When the first transition state for Si-N bond breaking in silicon nitride wet etching (cluster model Si(OH)3-N(SiH3)2, aqueous, H2O attack assisted by H2SO4) (3 further explicit waters, etchant at 1 mol/L, its parts already together, associative path; at this point: Si-O forms) is calculated with B3LYP-D4/C-PCM, the Si-N distance (bond to the leaving group) is 1.874 Å, the magnitude of the imaginary frequency is 96 cm-1, the Si-O distance (forming bond) is 2.408 Å and the angle between the forming bond and the bond to the leaving group is 177 degrees.
When the third intermediate in the aqueous cleavage of the Si-N bond of Si(OSiH3)2(NH2)-NHSiH3 (a cluster model of silicon oxynitride) by F⁻ (3 further explicit waters, etchant at 1 mol/L, associative path; at this point: adduct) is calculated with B3LYP-D4/C-PCM, the Si-N distance (bond to the leaving group) is 1.817 Å, the Si-F distance (new bond) is 1.739 Å and the angle between the new bond and the bond to the leaving group is 90 degrees.
When the third transition state in the aqueous cleavage of the Si-N bond of Si(NHSiH3)2F-NHSiH3 (a cluster model of silicon nitride) by water (helped by H2PO4⁻) (3 further explicit waters, etchant at 1 mol/L, associative path; at this point: H transfer) is calculated with B3LYP-D4/C-PCM, the Si-N distance (bond to the leaving group) is 1.765 Å and the magnitude of the imaginary frequency is 581 cm-1.
When the second transition state in the aqueous cleavage of the Si-N bond of SiF3-NH2 (a cluster model of silicon nitride) by F⁻ (3 further explicit waters, etchant at 1 mol/L, associative path; at this point: Si-O forms) is calculated with B3LYP-D4/C-PCM, the Si-N distance (bond to the leaving group) is 1.770 Å, the magnitude of the imaginary frequency is 81 cm-1, the Si-O distance (forming bond) is 2.678 Å and the angle between the forming bond and the bond to the leaving group is 84 degrees.